DFT results

MgZnO2 (R-3m), -4.5% biaxial strain in the (0001) plane, other dimensions held by PBEsol → frequency of the lowest Γ-point optical mode (negative values denote imaginary frequencies) 198.6 cm⁻¹, relative permittivity εr (electronic contribution, averaged over directions) 3.843
In2TeSe, sheet, +2% uniaxial strain in its plane, at right angles to a shortest lattice vector by PW91 → frequency of the lowest Γ-point optical mode (negative values denote imaginary frequencies) 33.95 cm⁻¹
Ag5NiSn2 (Pmmn) by PBEsol → frequency of the lowest Γ-point optical mode (negative values denote imaginary frequencies) 36.70 cm⁻¹
PbZrO3 (No. 38), -3% biaxial strain in the (100) plane by PBEsol → frequency of the lowest Γ-point optical mode (negative values denote imaginary frequencies) -121.5 cm⁻¹
In3P2Sb (No. 119) by LDA → frequency of the lowest Γ-point optical mode (negative values denote imaginary frequencies) 40.88 cm⁻¹
CuAu-ordered Ga2AsP (No. 115) by PET-OMat-S+D3(BJ) (machine-learned potential) → frequency of the lowest Γ-point optical mode (negative values denote imaginary frequencies) 81.74 cm⁻¹
CaCN2 (R-3m), -1% biaxial strain in the (0001) plane by PBEsol → frequency of the lowest Γ-point optical mode (negative values denote imaginary frequencies) 252.8 cm⁻¹, relative permittivity εr (electronic contribution, averaged over directions) 3.483, orientationally averaged refractive index in the long-wavelength limit 1.866
InS (No. 12), +0.5% biaxial strain in the (001) plane by PBE+D3(BJ) → frequency of the lowest Γ-point optical mode (negative values denote imaginary frequencies) 51.27 cm⁻¹
VZn2Al (No. 123), -2% biaxial strain in the (100) plane by PET-MAD-S 1.6 (machine-learned potential) → frequency of the lowest Γ-point optical mode (negative values denote imaginary frequencies) 174.7 cm⁻¹
WSe2, sheet, +2% biaxial strain in its plane by PBE → frequency of the lowest Γ-point optical mode (negative values denote imaginary frequencies) 166.0 cm⁻¹
ScAl4BN6 (No. 156) by PET-OMat-S (machine-learned potential) → frequency of the lowest Γ-point optical mode (negative values denote imaginary frequencies) 72.38 cm⁻¹
WN (No. 186) by vdW-DF → frequency of the lowest Γ-point optical mode (negative values denote imaginary frequencies) 85.07 cm⁻¹
Cs2PbSe3 (C2/m) by MACE-MPA-0+D3(BJ) (machine-learned potential) → frequency of the lowest Γ-point optical mode (negative values denote imaginary frequencies) 24.77 cm⁻¹
SrCaSn2O6 (No. 123) by SevenNet-0 (machine-learned potential) → frequency of the lowest Γ-point optical mode (negative values denote imaginary frequencies) -121.8 cm⁻¹
In3Ga2N5 (No. 12) by PET-MAD-S 1.6 (machine-learned potential) → frequency of the lowest Γ-point optical mode (negative values denote imaginary frequencies) -182.9 cm⁻¹
ZrZn2 (Fd-3m), on the lattice of TaZn2 by MACE-MPA-0 (machine-learned potential) → frequency of the lowest Γ-point optical mode (negative values denote imaginary frequencies) 135.9 cm⁻¹
3R-MoSe2 (No. 160), -0.75% biaxial strain in the (0001) plane by rev-vdW-DF2 → frequency of the lowest Γ-point optical mode (negative values denote imaginary frequencies) 163.7 cm⁻¹
Ba3MgP2O (No. 123) by PBE → frequency of the lowest Γ-point optical mode (negative values denote imaginary frequencies) -122.3 cm⁻¹
TiBiAl2O6 (No. 146) by CHGNet 0.3.0 (machine-learned potential) → frequency of the lowest Γ-point optical mode (negative values denote imaginary frequencies) 82.24 cm⁻¹
In3PAs2 (No. 119) by GFN1-xTB (tight binding) → frequency of the lowest Γ-point optical mode (negative values denote imaginary frequencies) 23.44 cm⁻¹
WC-type VC, +2% biaxial strain in the (0001) plane, other dimensions held by MACE-MPA-0 (machine-learned potential) → frequency of the lowest Γ-point optical mode (negative values denote imaginary frequencies) 427.3 cm⁻¹
InGaSb2 (No. 156), at 1.5 GPa by PBEsol → frequency of the lowest Γ-point optical mode (negative values denote imaginary frequencies) 27.12 cm⁻¹
ScPb2AsS6 (No. 225) by PET-OMAD-S (machine-learned potential) → frequency of the lowest Γ-point optical mode (negative values denote imaginary frequencies) -156.8 cm⁻¹
cuprite-type Ag2O (No. 224) by WC → frequency of the lowest Γ-point optical mode (negative values denote imaginary frequencies) 34.51 cm⁻¹
SnSi3O8 (No. 143) by PBE → frequency of the lowest Γ-point optical mode (negative values denote imaginary frequencies) -63.84 cm⁻¹, relative permittivity εr (electronic contribution, averaged over directions) 2.319, orientationally averaged refractive index in the long-wavelength limit 1.523, birefringence (ne − no) -0.011
natrite (Na2CO3) by r2SCAN → frequency of the lowest Γ-point optical mode (negative values denote imaginary frequencies) -57.64 cm⁻¹, relative permittivity εr (electronic contribution, averaged over directions) 2.273, orientationally averaged refractive index in the long-wavelength limit 1.508; vs experiment: refractive index = 1.535 (powder)
Zn2Cl3Br (P3m1) by LDA → frequency of the lowest Γ-point optical mode (negative values denote imaginary frequencies) 29.13 cm⁻¹
Ba2ScTaO6 (No. 25), -2% biaxial strain in the (010) plane by PBEsol → frequency of the lowest Γ-point optical mode (negative values denote imaginary frequencies) 87.10 cm⁻¹
TiPd2Cd (No. 123) by MACE-MPA-0 (machine-learned potential) → frequency of the lowest Γ-point optical mode (negative values denote imaginary frequencies) 83.02 cm⁻¹
rock-salt SrTe (No. 225), +2% uniaxial strain along [111], other dimensions held by PBE → frequency of the lowest Γ-point optical mode (negative values denote imaginary frequencies) 105.5 cm⁻¹, relative permittivity εr (electronic contribution, averaged over directions) 5.886, orientationally averaged refractive index in the long-wavelength limit 2.426, birefringence (ne − no) 0.009; vs experiment: unstrained SrTe (Fm-3m): refractive index = 2.408 (at 589 nm)
PdPtNi2 (No. 99) by EAM (force field) → frequency of the lowest Γ-point optical mode (negative values denote imaginary frequencies) 96.13 cm⁻¹
GaAlP2 (P3m1), at 0.5 GPa by GFN1-xTB (tight binding) → frequency of the lowest Γ-point optical mode (negative values denote imaginary frequencies) 81.42 cm⁻¹